Calculated properties

The (112) surface of O8PoTh3 (space group Cm, No. 8) was studied in r2SCAN, where its surface energy per unit area equals 0.94 J/m^2. The (01-18) surface of Mg3Rh4Al (space group R-3m) was studied in r2SCAN, where its surface energy per unit area equals 1.84 J/m^2. The (10-11) surface of Co3Fe8Ni (space group P-3m1, No. 164) was studied in r2SCAN, where its surface energy per unit area equals 2.70 J/m^2. Within r2SCAN, the (21-30) surface of boron arsenide (space group P63mc, No. 186) is found to have a surface energy per unit area of 1.54 J/m^2. The (10-14) surface of CNNb2 (space group P63/mmc, No. 194) was studied in r2SCAN, where its surface energy per unit area equals 2.19 J/m^2. Within r2SCAN+U, the (11-20) surface of tricalcium tungstate (space group R-3, No. 148) (remark: may be polar) is found to have a surface energy per unit area of 1.79 J/m^2. The (201) surface of ScMg3Al5C6 (space group Cm) was studied in r2SCAN, where its surface energy per unit area equals 1.51 J/m^2. Within r2SCAN+rVV10, the (110) surface of CdSe3Zn2 (space group Cmc21, No. 36) is found to have a surface energy per unit area of 0.48 J/m^2.